According to optB88-vdW//r2SCAN+rVV10, the reaction MoCl5 → MoCl4* + Cl* (opening one of the surface's Si-O bonds) on fluorine-functionalized amorphous SiO2 at a coverage of 4.1 F/nm² (1.45 nm² periodic slab model) (remark: r2SCAN+rVV10 missed its lab check on barriers; one patch of a glass that a learned potential made; the slab has a lower form) has an activation barrier from the adsorbed state of 1.35 eV and an apparent activation energy relative to the separated reactants of 0.52 eV.
At the r2SCAN+rVV10 level, polar orthorhombic (Pca21) Hf0.5Zr0.5O2 with V on 6.25% of the cation sites and N on 3.12% of the anion sites (zero pressure, one Hf15Zr15V2O62N2 SQS) (remark: not checked against measurements) shows a computed bandgap energy (counting any defect levels) of 2.35 eV.
According to ωB97M-V//r2SCAN+rVV10, bis(ethylcyclopentadienyl)ruthenium adsorbed on a full inhibitor layer of butanoic acid (bound by nPrCOOH + NH2* → C4H7O2* + NH3; 4.3 per nm²) on amorphous Si3N4 with surface densities of 4.3 NH2 and 4.3 NH per nm² (1.16 nm² periodic slab model) (remark: not checked against measurements; one patch of a glass that a learned potential made; the slab has a lower form) has an adsorption energy of the intact molecule, negative when bound of -0.98 eV.
At the r2SCAN level, a Zn atom (bonded to 5 O; 3.83 Å from the defect) at an O vacancy holding two H (charge 0; as two H on metals; the missing O was bonded to 3 In and 1 Zn; nearest metals Zn at 1.9 Å, In at 2.2 Å, In at 2.2 Å, In at 2.3 Å and Ga at 3.1 Å) in melt-quenched amorphous InGaZnO4 (quench rate 3 K/ps) (remark: not checked against measurements; a learned potential made the glass; with the core hole its sign may differ) shows a ΔE_B(Zn 1s, initial state) with respect to the pristine-film Zn average of -0.10 eV and an initial-state contribution to the Zn 1s binding energy shift, referenced to the same atom with no defect present of 0.02 eV.
At the HSE06 level, an adatom of H on free-standing monolayer 1T-PtSe2 (remark: such sites, shapes and spins missed their lab check) shows a M_tot (spin only, q = +1) of 0.0 μ_B, a nearest-neighbour H–Se distance in charge state +1 of 1.48 Å, a vertical height of H above the outermost atomic layer of the monolayer, charge state +1 of 1.39 Å, a Bader partial charge on the H atom, cell charge +1 of -0.01 e, a M_tot (spin only, q = 0) of 1 μ_B and a nearest-neighbour H–Se distance in charge state 0 of 1.49 Å.
At the PBEsol level, the band of the Si-H stretch of SiH bonded to three Si (one mode per cell) at the reacting site before the step SbH3(g) → SbH2* + H* (at two bonded surface atoms (bare Si and bare Si)) on otherwise H-terminated Si(110) (slab model with a cell area of 1.3 nm²) (remark: not checked against measurements) shows an IR intensity per cell with the field normal to the surface of 6.1 km/mol.
At the HSE06 level, La/P co-doped tetragonal Hf0.5Zr0.5O2 (P42/nmc) with 6.25% La and 6.25% P on the cation sites (zero pressure, one Hf14Zr14La2P2O64 SQS) (remark: not checked against measurements; the tetragonal cell is distorted, and is tetragonal only on average) shows a shortest cell edge in the pseudocubic setting of 5.108 Å, an intermediate pseudocubic lattice parameter of 5.133 Å and a longest pseudocubic lattice constant of 5.218 Å.
According to HSE06-D3(BJ)//r2SCAN+rVV10, the reaction Al* + 3 F* + 2 pyridine(g) → Al vacancy + AlF3(py)2(g) (py = pyridine) at a top Al atom (originally bonded to 5 F) on alpha-AlF3 (01-12), 5-fold coordinated site (in-plane supercell area: 1.92 nm2) (remark: not checked against measurements) has an overall reaction energy per atom removed of 2.50 eV.
According to PBEsol, Al-doped tetragonal (P42/nmc) Hf0.5Zr0.5O2 with Al on 12.5% of cation sites and compensating vacancies on 3.12% of O sites (epitaxially strained to the (001) plane of the polar phase at 0% biaxial strain, in its own lowest-energy orientation, single Hf14Zr14Al4O62 SQS) (remark: not checked against measurements; the tetragonal cell is distorted, and is tetragonal only on average) has a mean high-frequency relative permittivity of 5.08.
At the r2SCAN level, interstitial H (charge 0; as H on metal; nearest metals Zn at 1.9 Å, Zn at 2.5 Å, Ga at 2.5 Å, Zn at 2.7 Å and Ga at 3.0 Å) in amorphous InGaZnO_x (In/Ga/Zn molar ratio 1/3/2) (remark: not checked against measurements; a learned potential made the glass; the structure isn't a minimum in HSE06; this form is never the stable one in HSE06) shows an overall ESR hyperfine broadening from In, Ga and H nuclei (standard deviation σ) of 19.6 mT, an RMS field spread σ_B of the whole In, Ga and H EPR hyperfine pattern about its center of gravity (largest single-nucleus contribution excluded) of 2.4 mT and a normalized participation ratio of the spin density (~170-atom cell) of 0.029.
At the HSE06 level, an As dangling bond (backed by one Al, one Ga and one In) with added F near the interface of Al2O3 on As-terminated In0.5Ga0.5As(001) (1.1 Å beneath the top (001) surface of In0.5Ga0.5As, As-terminated, in contact with Al2O3, interface 1) (remark: one site in one model; the passivant doesn't stay bonded at the defect; the defect moves or rebonds away from this site; this method missed its lab check) shows a one third of the trace of the 75As hyperfine tensor A, atom with the most spin, charge state -1 of 542.0 MHz.
At the HSE06 level, orthorhombic NbPSe (#71) (r2SCAN-optimized geometry with lattice parameters a < b < c) shows a (ρ₀λ)_a, constant mean free path of 25.4 ×10⁻¹⁶ Ω m², a resistivity–mean free path product for transport along b, constant-λ approximation of 22.9 ×10⁻¹⁶ Ω m², a ρλ along the c axis at constant λ of 60.0 ×10⁻¹⁶ Ω m² and a product of bulk resistivity and electron mean free path ρ_0λ (constant λ, conductivity averaged over directions) of 30.1 ×10⁻¹⁶ Ω m².
According to r2SCAN ΔSCF on r2SCAN+rVV10 geometries, a C atom (bonded to 2 H, C and S) of intact adsorbed EtSH on clean (110)-oriented GaAs surface (surface coverage 0.74 nm⁻²) (remark: not checked against measurements; less sure, as electrons probably drifted into a level that the hole pulls down) has a core-level C 1s binding-energy shift (relative to C bonded to 2 H, C and S in gaseous EtSH) of -0.77 eV and a final-state (screening) part of the C 1s shift (relative to C bonded to 2 H, C and S in gaseous EtSH) of -1.90 eV.
According to RPBE ΔSCF on r2SCAN+rVV10 geometries, a surface Ti atom (bonded to 8 Si, and to N of the adsorbate; level with the adsorbate-free surface's top heavy atom) beside intact adsorbed NF3 on clean C54-TiSi2(001) slab (surface coverage 0.64 nm⁻²) (remark: its lab check passed, but had no case like this; the thin slab distorts; the surface is metastable, as it has a lower form; at best metastable, as a reacted form is lower) has a Ti 2p3/2 binding energy shift relative to the substrate peak of 0.38 eV.
At the scalar-relativistic r2SCAN level, the Cr + Br system (two neutral atoms in free space) (lowest-energy spin-unrestricted solution found) shows a twice the total spin projection (2S_z) at 0.25 Å of 1, a twice the total spin projection (2S_z) at 0.3 Å of 3, a twice the total spin projection (2S_z) at 0.35 Å of 1, a twice the total spin projection (2S_z) at 0.4 Å of 1, a twice the total spin projection (2S_z) at 0.45 Å of 1 and a twice the total spin projection (2S_z) at 0.5 Å of 1.
According to r2SCAN+rVV10, individual W atom on free-standing graphene with a pore-6 defect (six atoms of one ring removed), its 6 edge atoms each decorated with a single F (remark: this method missed its lab check; a lower state that displaces an atom of the sheet isn't counted) has a binding energy at the most stable site, relative to the free atom (positive = bound) of 1.86 eV, a relative energy of the deepest site (zero: W atom in its bulk) of 6.50 eV and an energy of the lowest-energy site referenced to the adatom on the pristine sheet of -1.26 eV.
According to RPBE-D3//r2SCAN+rVV10, AlH3(NMe3) adsorbed on hydroxylated α-Al2O3(0001), with 15.3 bridging OH per nm² (undissociated, 0.73 molecules/nm²) (remark: not checked against measurements) has an energy of adsorption, negative when adsorption is favorable of -1.03 eV.
At the PBEsol + Landauer transport level, the 24° (-2 -8 10 5)/(-11 5 6 3) asymmetric GB in hcp Ru (remark: the same calculation in r2SCAN missed its lab check) shows a resistance–area product (RA) of 0.763 fΩ m², a mean reflection coefficient for electrons of 53.6 % and a conductance per area from the Landauer formula of 0.7030 ×10¹⁵ S/m².
At the r2SCAN+rVV10 level, Ni(EtCp)2 adsorbed on bare Cu(111) (undissociated, 0.67 molecules/nm²) (remark: at best metastable, as a reacted form is lower in r2SCAN+rVV10) shows a surface distortion energy of 0.03 eV, a deformation energy of the adsorbate of 0.08 eV, an interaction energy of the deformed adsorbate and surface of -1.46 eV and a nonlocal vdW term of the adsorption energy of -0.75 eV.
At the harmonic transition-state theory on rev-vdW-DF2 level, MoO(HCl)NCl* → MoONCl* + HCl* on the Mo/N-terminated β-Mo2N(001) surface (remark: this method missed its lab check on barriers; a bond is so stretched that an adsorbate may be little more than its pieces) shows a log₁₀ of the forward rate constant k_f (s⁻¹) at 200 °C of 9.2, a log₁₀ of the forward rate constant k_f (s⁻¹) at 300 °C of 9.8 and a log₁₀ of the forward rate constant k_f (s⁻¹) at 400 °C of 10.3.
According to r2SCAN ΔSCF on r2SCAN+rVV10 geometries, an F atom (bonded to Mo; F-Mo 1.86 Å) of intact adsorbed MoF6 on Mo(110), with half a layer of O in threefold hollows (2×1) (coverage 0.89 per nm²) (remark: not checked against measurements; partly dissociated, with a bond stretched by over 18%; at best metastable, as a reacted form is lower; a bond of the surface opens) has a ΔBE(F 1s) vs. F bonded to Mo in MoF6(g) (adsorbate-free surface work function Φ added) of -4.65 eV, a F 1s BE shift, initial-state part (adsorbate-free surface WF added, reference: F bonded to Mo in gas-phase MoF6) of -2.26 eV and a final-state contribution to the F 1s core-level shift relative to F bonded to Mo in gas-phase MoF6, with the work function of the adsorbate-free surface added of -2.39 eV.
At the LC-ωPBE-D3(BJ)/SMD//B3LYP-D4 level, neutral Si–N bond hydrolysis in Si(NH2)3–NHBH2 (SiBN cluster model) in water (associative mechanism, in pure water, 3 extra water molecules treated explicitly) (remark: this method missed its lab check; the change with temperature is unreliable; probably overstates the barrier, as another protonated group would leave first; ωB97M-V's Si-N barriers are far below those from measured etch rates) shows a log₁₀(k_TST/s⁻¹) per bond (pure H₂O, 80 °C) of -2.7 and a log₁₀(k_TST/s⁻¹) per bond (pure H₂O, 160 °C) of -0.1.
According to harmonic transition-state theory on r2SCAN+rVV10//rev-vdW-DF2, the reaction CH2C* → CH2* + C* on Mo/Si-terminated tetragonal MoSi2(110) (remark: the same calculation in rev-vdW-DF2 missed its lab check on barriers) has a log₁₀ of the forward rate constant k_f (s⁻¹) at 200 °C of -6.9, a log₁₀ of the forward rate constant k_f (s⁻¹) at 300 °C of -3.4, a log₁₀ of the forward rate constant k_f (s⁻¹) at 400 °C of -1.0 and a log10 of the reverse rate coefficient in s⁻¹ per surface site at 300 °C, for unit coverages of the reacting species of -1.3.
According to r2SCAN, a Si dangling bond (backed by two Si and one Ge) with added F near the interface of HfO2/SiO2 on Si0.5Ge0.5(001) strained to Si (0.6 Å into the Si0.5Ge0.5 from interface 1, its upper (001) face against SiO2) (remark: one site in one model; shallow levels aren't counted; a lower structure may be missing) has a stable charge state q for E_F anywhere in the Si0.5Ge0.5 band gap of 0.00 e.